DFT results

Crystal, Symmetry, Case, Functional, Mean outward shift of the defect site's first shell of neighbours [Å], Largest shift of a host atom [Å]
Al2GaN3, Cm, "neutral nitrogen vacancy (site 3 of 6), 24-atom cell", PBE, -0.061, 0.126
NiPtSi2, Pmc21, "neutral silicon vacancy (next to 4 Ni, 2 Pt and 2 Si), 32-atom cell", PBEsol, 0.017, 0.107
Hg8S3Se3Te2, P3m1, "neutral selenium on the sulfur site (site 1 of 3), 48-atom cell", LDA, 0.090, 0.137
GaCu2ScO4, P-3m1, "neutral scandium on the copper site, 32-atom cell", r2SCAN, 0.122, 0.124
TaHfS3Se, P3m1, "neutral sulfur vacancy (site 1 of 3), 24-atom cell", PBE+D3(BJ), -0.052, 0.079
PbGeO4, Pmn21, "neutral lead vacancy, 24-atom cell", LDA, 0.006, 0.437
wurtzite SiGe, P63mc, "neutral silicon vacancy, 36-atom cell", r2SCAN, -0.128, 0.235
Cd4SSe3, Cm, "neutral cadmium vacancy (site 1 of 4), 32-atom cell", PBEsol, -0.147, 0.163
Ta4GeC3, P-43m, "neutral germanium vacancy, 64-atom cell", r2SCAN, -0.088, 0.094
ZrHf7CN7, P1, "neutral nitrogen vacancy (site 6 of 7), 32-atom cell", PBEsol, 0.039, 0.077
SnHfSi2O8, I-4m2, "neutral silicon vacancy (site 1 of 2), 36-atom cell", PBE, 0.057, 0.080
AlTi2N MAX phase, -, "neutral nitrogen vacancy, 32-atom cell", PBEsol, 0.053, 0.055